MnGeTe2 (space group P4/mmm) was studied in r2SCAN+rVV10, where its magnetic moment per atom equals 0.00 μB/atom.
LuInS3 (space group R-3) was studied in HSE06 hybrid DFT, where its magnetic moment per atom equals 0.00 μB/atom.
Within r2SCAN meta-GGA, Zr2Ru3Sb2 (space group R3m) is found to have a magnetic moment per atom of 0.00 μB/atom.
Within r2SCAN meta-GGA, Cd2BeTe3 (space group Imm2) is found to have a magnetic moment per atom of 0.00 μB/atom.